DFT results

Formula	Functional	Shortest interatomic distance across the interface [Å]	Interface dipole barrier [eV]
FeCo(110) on SrCN2(01-12)	r2SCAN+rVV10	2.02	2.61